DFT results

Calculations on the substitutional Al-P pair (both on Ru sites) in ruthenium metal (Ru) in P6₃/mmc (96-site supercell, 4.25 Å apart, on lattice sites 4.27 Å apart, sharing 3 host neighbours) with r2SCAN meta-GGA yield a closest P-Ru contact of 2.58 Å and a P off-site displacement of 0.05 Å.